Computed values

With PBE0-D3(BJ)/SMD//B3LYP-D4, we obtain for splitting of Si(OSiH3)(CH3)2–OSiH3 (a cluster mimicking low-k organosilica) at the Si–O bond by H2F3⁻ under aqueous conditions (with 3 extra explicit water molecules and 1 M etchant, via an associative route other than the lowest route identified) (remark: this method missed its lab check) a Gibbs energy of activation at 25 °C taken as the largest increase from the reactants or any preceding minimum of 83.7 kJ/mol.

Calculations on the reaction O-Ta(NtBu)(NEt2)2* + H2O → O-Ta(NtBu)(NEt2)(OH)* + HNEt2 (co-reactant's ligand exchange; following O-H* + Ta(NtBu)(NEt2)3 → O-Ta(NtBu)(NEt2)2* + HNEt2; the grafted Ta is bonded to one O and one OH of the surface) on hydroxylated (0001) surface of hexagonal La2O3 with 10.0 OH groups per nm² (surface supercell of 1.20 nm²) with ωB97M-V//r²SCAN+rVV10 (remark: r2SCAN+rVV10 missed its lab check on barriers; the barrier may be largely the molecule's release from another site) yield an E_a from the adsorbed state of 0.29 eV, a ΔE_TS with reactants at infinite separation as reference of -0.46 eV, a reverse barrier from the adsorbed products of 0.47 eV and a max(E_j − E_i) over all states i and later states j of the reaction path, including the desorbed state of 0.57 eV.

Calculations on N on O's site next to a vacancy of In in InGaZnO4 (P2/m) (Ga and Zn ordered in rows, charge +1, C1 symmetry) with PBEsol at r²SCAN's lattice (remark: the defect has a further local mode, which wasn't calculated) yield an average distance between the defect N atom and 2 neighboring O atoms of 1.375 Å.

With binary-encounter-Bethe (BEB) theory on G0W0 levels//ωB97X-D3(BJ), we obtain for gaseous TiCl(OMe)3 (name: chlorotrimethoxotitanium) (remark: not checked against measurements) a σ_ion (total, electron impact, 12 eV) of 0.538 Å², a σ_ion (total, electron impact, 15 eV) of 2.74 Å², a σ_ion (total, electron impact, 20 eV) of 7.26 Å², a σ_ion (total, electron impact, 30 eV) of 14.0 Å², a σ_ion (total, electron impact, 50 eV) of 19.8 Å² and a σ_ion (total, electron impact, 70 eV) of 21.4 Å².

With ωB97M-V/SMD//B3LYP-D4 with no outer waters, we obtain for the aqueous equilibrium [MoO3(OH)]⁻ + C6H6O3 ⇌ [MoO3(C6H5O3)(H2O)]⁻ (ligand, in any protonation state: maltolate) (remark: not checked against measurements, and ωB97M-V/SMD's mean absolute error on binding constants is 9.3 log units) a decimal logarithm of the equilibrium constant K at 25 °C of -1.6 and a ΔG° of reaction at 25 °C of 9.0 kJ/mol.

Calculations on migration of the Cl interstitial in Ti2N (titanium nitride) (P4_2/mnm) (Cl on the N site with that N atom displaced, slowest direction, in the (001) plane) with r²SCAN+rVV10 + harmonic transition-state theory on rescaled r²SCAN geometries and vibrations (remark: not checked against measurements; the lowest interstitial has a host atom off its site, which may take a high barrier to reach; in the undisturbed crystal it would dissolve less, bind to vacancies more strongly and perhaps move faster; one saddle of the network is mostly a move of host atoms, with an assumed prefactor; reaching this path from the most stable site may cost more) yield a base-10 logarithm of the diffusivity D (m²/s) at 100 °C of -45.1, a base-10 logarithm of the diffusivity D (m²/s) at 400 °C of -28.2, a base-10 logarithm of the diffusivity D (m²/s) at 800 °C of -20.2, an effective activation energy of diffusivity, −k_B d(ln D)/d(1/T), at 400 °C of 2.82 eV and a base-10 logarithm of the Arrhenius prefactor for diffusion in m²/s at 400 °C of -7.1.

Calculations on (Bi, Li) co-doped SrHfO3 perovskite (1 Bi and 1 Li on Sr sites per 8 f.u.) (lowest-energy configuration found, zero stress, space group Pm, pseudocubic axes with a ≤ b ≤ c) with r²SCAN+rVV10 (remark: not checked against measurements; the cell is polar, so this may be a frozen ferroelectric's response; includes local shifts around the defects) yield an ionic polarisation (point-charge model, formal valences) of 15.0 μC/cm2.

Calculations on the 48 Ga atoms in amorphous In-Ga oxide (In:Ga = 1:2) (defect-free, quenched sample 4) with DFT-r2SCAN (remark: such values missed their lab check; a learned potential made the glass) yield a mean abs(C_Q) of Ga-71 over all sites of 16.8 MHz, an average absolute nuclear quadrupole coupling constant (C_Q) of ⁷¹Ga for the 26 sites with 4-fold oxygen coordination of 18.5 MHz, an average absolute nuclear quadrupole coupling constant (C_Q) of ⁷¹Ga for the 19 sites with 5-fold oxygen coordination of 15.6 MHz and an average absolute nuclear quadrupole coupling constant (C_Q) of ⁷¹Ga for the 3 sites with 6-fold oxygen coordination of 9.4 MHz.

With DFT-r2SCAN, we obtain for Ga on Si's site near the interface of Si3N4 on the polar faces of GaN (5.6 Å into the amorphous Si3N4 from interface 1, the Ga face, (0001), of GaN against Si3N4, at a site bonded to 4 N) (remark: one site in one model; a metastable level in HSE06; the glass itself may hold the carrier; includes a wider rearrangement of the stack; involves a charge at which the stack's own anions bond to each other; its depth differs with its charge; the same calculation in HSE06 missed its lab check) a defect transition level (+1/0) above E_V of GaN of 0.91 eV.

Calculations on the gas-phase reaction Ru(C2H5)Cp(CO)2 + Si(CH3)(OSiH3)3 → Ru(C2H5)(CH3)(CO)2 + Si(OSiH3)3(cyclo[CHCHCHCHCH]) (second reactant: a molecular model of a methyl; surface modeled: a low-k organosilicate) with r²SCAN-D4//ωB97X-D3(BJ) (ωB97X-V for some structures) (remark: not checked against measurements) yield a ΔH of reaction at 298 K of 225.8 kJ/mol.

Calculations on Hf-site La complexed with Hf-site Y (La_Hf–Y_Hf) in polar orthorhombic HfO2 (Pca2_1) (charge -1, spin 1/2, about C1 symmetry, nucleus: Hf with 7 O at 2.04 to 2.23 Å, 3.02 Å from the atom with the most spin) with r²SCAN on HSE06 geometries (remark: this charge is never the stable one; the electron may be partly the host's own; the isotropic part lacks core polarization) yield a Hf-177 isotropic HFCC of -6.59 MHz and a ¹⁷⁷Hf anisotropic hyperfine parameter b (A∥ = a + 2b) of -0.29 MHz.

With HSE06-D3(BJ)//r²SCAN+rVV10, we obtain for the reaction Al(SCH3)* + 2 F* → Al vacancy + AlF2(SCH3)(g) at a top Al atom (originally bonded to 3 F and 3 O) on (0001) surface of fluorinated α-Al2O3, 10.2 F atoms/nm² (on a reconstructed surface, cell area 1.37 nm²) (remark: not checked against measurements; the surface has many rebuilt forms, and lower ones may exist) an energy to desorb the etch product of 5.45 eV.

Calculations on Zn_i at the Ga-terminated core of the 30° Shockley partial in GaP (gallium phosphide) (F-43m) (Burgers vector 1/6⟨112⟩, line along ⟨110⟩, glide plane (111), core structure: glide set, with its core atoms paired along the line, one defect per 15.4 Å of line) with DFT-r2SCAN (remark: not checked against measurements) yield a core-site defect level (+2/0) above bulk E_v of 0.82 eV and a (+2/0) transition level above the bulk valence band maximum for the defect in bulk material of 0.95 eV.

Calculations on an In atom (neighbours O at 2.05, 2.18, 2.19, 2.24 and 2.56 Å; H at 1.79 Å; nearest metal Zn at 3.02 Å; 1.79 Å from the defect) at an O vacancy holding two H (charge 0; as two H on metals; the missing O was bonded to 4 In; nearest metals In at 1.9 Å, In at 2.1 Å, In at 2.4 Å, In at 2.6 Å and In at 3.4 Å) in amorphous indium zinc oxide with an atomic In:Zn ratio of 2:1 with HSE06 on r²SCAN geometries (remark: such values missed their lab check, which had only other elements; a learned potential made the glass) yield a ¹¹⁵In C_Q of -369 MHz and a quadrupolar asymmetry of 0.56.

With DFT-r2SCAN, we obtain for an O atom (bonded to 1 In and 3 Zn; 3.34 Å from the defect) at an O vacancy holding two H (charge 0; as two H on metals; the missing O was bonded to 4 Zn; nearest metals Zn at 1.7 Å, Zn at 2.0 Å, Zn at 2.5 Å, Zn at 3.1 Å and Zn at 3.4 Å) in amorphous In-Zn oxide (In:Zn = 1:3) (remark: not checked against measurements; a learned potential made the glass; includes a lasting rearrangement of the glass; with the core hole its sign may differ) a ΔE_B(O 1s, initial state) with respect to the pristine-film O average of -0.27 eV and an initial-state chemical shift of the O 1s XPS binding energy from the same atom's defect-free value of 0.15 eV.

Calculations on the reaction O-W(NtBu)2(NMe2)* + H2O2 → O-W(NtBu)2(OOH)* + HNMe2 (co-reactant's ligand exchange; following O-H* + W(NtBu)2(NMe2)2 → O-W(NtBu)2(NMe2)* + HNMe2; the grafted W is bonded to one O of the surface) on low-cristobalite SiO2(101) carrying 4.9 single (Q³) SiOH groups per 100 Å² (simulation cell of area 1.63 nm²) with r²SCAN+rVV10 yield a lower bound on the magnitude of the unstable-mode frequency at the transition state of 794 cm⁻¹.

Calculations on ferroelectric orthorhombic (Pca2_1) Hf0.5Zr0.5O2(111) sandwiched between short-circuited Pt(111) electrodes (6 cation planes thick, ordered alloy, fcc Pt strained to fit the film, abrupt single-domain model, polarization counted from cubic fluorite, with 1/2 N added for each outermost cation at its top interface, polarized away from the top interface) with r²SCAN+rVV10 (remark: not checked against measurements; an electrode reconstructed; an electrode reconstructed in the reference capacitor) yield a change in electron barrier height at the top interface relative to the stoichiometric interface of 0.45 eV.

With HSE06 on r²SCAN geometries, we obtain for an O atom (bonded to 1 In and 3 Zn; 3.43 Å from the defect) at interstitial H (charge +1; as a hydroxyl; nearest metals Zn at 2.3 Å, Zn at 2.4 Å, Zn at 2.8 Å, Zn at 2.8 Å and Zn at 2.8 Å) in amorphous indium zinc oxide with an atomic In:Zn ratio of 1:5 (remark: such values missed their lab check; a learned potential made the glass; the sign means little, as η is near 1) a nuclear quadrupole coupling constant C_Q of ¹⁷O of -2.51 MHz.

With optB88-vdW//rev-vdW-DF2, we obtain for the dissociation of adsorbed CH3CH2CH2C into adsorbed CH3CH2CHC and H on Ni/Si-terminated NiSi(010) (b < a < c setting) (remark: not checked against measurements) an energy change of the surface reaction, each species adsorbed on its own of -0.18 eV.

With r²SCAN+rVV10 on rescaled r²SCAN geometries, we obtain for S at a vacancy trap on the Al sublattice of Ni2Al3 intermetallic (P-3m1) (lowest-energy Al site, S coordinated by 5 Ni and 6 Al) (remark: not checked against measurements; the lowest interstitial has a host atom off its site, which may take a high barrier to reach; in the undisturbed crystal it would dissolve less, bind to vacancies more strongly and perhaps move faster; includes the vacancy's move to another kind of site) an E_b of interstitial S to the vacancy (no ZPE, E_b > 0 for attraction) of 3.04 eV and an E_b(S–vacancy) for interstitial S (positive = bound, incl. r²SCAN ZPE) of 3.05 eV.

Calculations on a neutral missing Os atom (v_Os) in OsAl intermetallic (Pm-3m) with DFT-r2SCAN (remark: not checked against measurements) yield a formation energy relative to bulk Os of 1.46 eV.

With PBEsol on rescaled r²SCAN geometries, we obtain for a free-standing 0.43 nm diameter [001] nanowire of Al3Ti (I4/mmm) (D022 structure, 8 atoms per repeat, as Al6Ti2) (remark: not checked against measurements; partly reconstructed from the ideal cut) a formation energy per atom relative to the parent bulk crystal at 0 K of 1.954 eV/atom and an excess energy per unit nominal surface area at 0 K of 2.17 J/m2.

Calculations on an interstitial O2 molecule in amorphous In-Ga-Zn oxide (In:Ga:Zn = 1:4:1) (mean over sites beside voids, Fermi level at the conduction band minimum, against O2 gas) with DFT-HSE06 (remark: a learned potential made the glass; not checked against measurements, and a related check on crystals missed; without dispersion) yield a charged-state formation energy (q = 0) of 1.23 eV, a charged-state formation energy (q = -1) of 0.39 eV and a charged-state formation energy (q = -2) of -0.31 eV.

Calculations on a Ga atom (bonded to 4 O; 3.45 Å from the defect) at interstitial H (charge -1; as H on metal; nearest metals Ga at 1.5 Å, In at 2.3 Å, Ga at 2.3 Å, Ga at 3.5 Å and Ga at 3.5 Å) in amorphous indium gallium oxide with an atomic In:Ga ratio of 1:5 with DFT-r2SCAN (remark: not checked against measurements; a learned potential made the glass; usually not the lowest form at this charge; includes a lasting rearrangement of the glass; without the cell's charged background, about 0.2 eV higher per unit of positive charge; with the core hole its sign may differ) yield a ΔE_B(Ga 1s, initial state) with respect to the pristine-film Ga average of 0.10 eV and an initial-state chemical shift of the Ga 1s XPS binding energy from the same atom's defect-free value of -0.15 eV.